Calculated properties

Calculations on LuHfN$_{2}$ (R$\bar{3}$m) with r2SCAN yield a net magnetization of 0.0 μ_B/atom.
Calculations on Zr$_{2}$Te$_{3}$ (R$\bar{3}$) with r2SCAN+rVV10 yield a rigidity modulus of 38 GPa and an E of 93 GPa.
Calculations on MgZnTe$_{2}$ (R3m) with r2SCAN+rVV10 yield a bulk elastic modulus of 44 GPa.
Calculations on SrBe$_{2}$As$_{2}$ (Pnma) with r2SCAN yield a rigidity modulus of 49 GPa and an E of 120 GPa.
Calculations on PtAu (P-6m2) with r2SCAN yield an E$_{f}$ of 0.0 eV/atom.
With r2SCAN, we obtain for BaGdB3C3F (Cmce) a rigidity modulus of 82 GPa and an E of 205 GPa.
With r2SCAN+rVV10, we obtain for MgCdBe$_{2}$Te$_{4}$ (I$\bar{4}$) a V/N of 28 Å^3/atom.
Calculations on Ag$_{2}$ZrSiO$_{5}$ (Pnna) with r2SCAN yield a net magnetization of 0.0 μ_B/atom.
With r2SCAN, we obtain for Ti3N2 (Pbcn) an E$_{f}$ of -1.4 eV/atom.
Calculations on Sr3Al10Si2 (I4/mmm) with r2SCAN yield an E$_{f}$ of -0.3 eV/atom.
With HSE06, we obtain for AcP (P6$_{3}$/mmc) a V/N of 32 Å^3/atom.
Calculations on the (0 0 1) CuGaGeTe$_{4}$ surface (I$\bar{4}$) (slab: large) with the study of adsorption in HSE06+D4 (starting from r2SCAN+rVV10's structures) yield an E$_{ads}$ of CO (HSE06+D4) of -0.23 eV.
Calculations on SrPbAl4O2(BO3)4 (R-3, rhombohedral) with r2SCAN yield an elongation of the Wulff polyhedron of 1, a Wulff shape flatness of 2.11, an area fraction of the dominant facet family in the Wulff shape of 59 %, a Wulff-shape surface energy Σγ_hkl A$_{hkl}$/ΣA_hkl of 0.65 J/m2, a formation energy at a particle size of 5 nm of -2.780 eV/atom and an equilibrium morphology sphericity of 0.78.
With r2SCAN+rVV10, we obtain for the (0 0 1) ZrTa$_{2}$S$_{7}$ surface (P2$_{1}$/m) a surface energy γ of 0.2 J/m2.
With r2SCAN+rVV10, we obtain for Cs10Mg7Zn3As10 (C222) a V/N of 29 Å^3/atom.
Calculations on Zn$_{2}$InGaO$_{5}$ (P6$_{3}$/mmc) with r2SCAN yield a V/N of 12 Å^3/atom.
With r2SCAN, we obtain for Ga$_{2}$Nb$_{3}$O$_{8}$ (Cm) an E$_{f}$ of -2.4 eV/atom.
With r2SCAN, we obtain for the (10$\bar{1}$0) Pd$_{20}$In$_{4}$B$_{3}$ surface (P$\bar{3}$m1) a surface energy γ of 1.5 J/m2.
Calculations on Bi$_{2}$Ge$_{2}$S$_{5}$ (P$\bar{3}$m1) with the RPA on parting layers (on PBEsol's orbitals, with r2SCAN+rVV10's spacing and relaxation) yield a RPA exfoliation energy of 17.6 meV Å⁻².
Calculations on the (0 0 1) scheelite HoAsO$_{4}$ surface with band alignment in G0W0 (on r2SCAN's bands) (remark: 4f levels left out) yield an ionization energy (G0W0) of 9.43 eV and an electron affinity χ of the lowest-energy surface from G_0W_0 of 2.38 eV.
Calculations on Ti$_{2}$Fe$_{4}$BeAl (P4/mmm) with r2SCAN yield a net magnetization of 0.7 μ_B/atom.
Calculations on the (1 1 $\bar{4}$) Mg$_{4}$ZnS$_{5}$ surface (P2/m) with r2SCAN+rVV10 yield a surface energy γ of 0.7 J/m2.
With a learned potential, on slabs that it relaxed and DFT didn't, we obtain for CsCu$_{2}$TaTe$_{2}$S$_{2}$ (Ama2) a mean surface energy γ of the equilibrium morphology (slabs relaxed by ML force field, not by DFT) of 0.35 J/m2, a surface area share of the dominant form in the equilibrium morphology (slabs relaxed by ML potential, not DFT) of 37 %, a flatness of the equilibrium crystal shape from slabs relaxed with a machine-learning potential rather than DFT of 1.72, an elongation of the Wulff construction from slabs optimized with a machine learning interatomic potential but not with DFT of 1.38 and a Wulff shape sphericity (MLIP-relaxed slabs, no DFT relaxation) of 0.85.
Calculations on the (10$\bar{1}$2) SrIr$_{2}$P$_{2}$ surface (P3$_{2}$21) with r2SCAN yield a workfunction of 4.2 eV.
Calculations on GdPaO$_{4}$ (R$\bar{3}$m) with r2SCAN yield a crystallographic density D$_{x}$ of 9.43 g/cm³ and an atomization energy per atom of 7.60 eV/atom.
With r2SCAN, we obtain for the (1 0 0) Ca$_{4}$ScGa$_{3}$O$_{10}$ surface (P2$_{1}$/c) a surface energy γ of 1.3 J/m2.
Calculations on the (10$\bar{1}$4) LaNdS$_{2}$ surface (R$\bar{3}$m) with r2SCAN yield a surface energy γ of 0.6 J/m2.
With r2SCAN, we obtain for Y$_{2}$AcSe$_{4}$ (Cmcm) a V/N of 28 Å^3/atom.
With r2SCANh, we obtain for Sr$_{8}$Bi$_{8}$O$_{19}$ (P2$_{1}$/m) a calculated band-gap energy of 2.0 eV.
With r2SCAN+rVV10, we obtain for AgS$_{2}$ (P2$_{1}$/c) a net magnetization of 0.0 μ_B/atom.
With r2SCAN+U, we obtain for FeMo$_{2}$O$_{4}$ (I4$_{1}$/amd) a crystallographic density D$_{x}$ of 6.07 g/cm³ and a ΔE vs. competing phases of -12 meV per atom.
Calculations on C at an interstitial site in Zr$_{6}$Pd$_{16}$Al$_{7}$ (Fm$\bar{3}$m) with LDA yield a single-atom carbon binding energy in the host of 1.54 eV, an effective volume of one added carbon atom of -0.6 Å³ and a Δμ$_{tot}$ of the cell upon incorporation of a single C atom of 0.00 μ_B.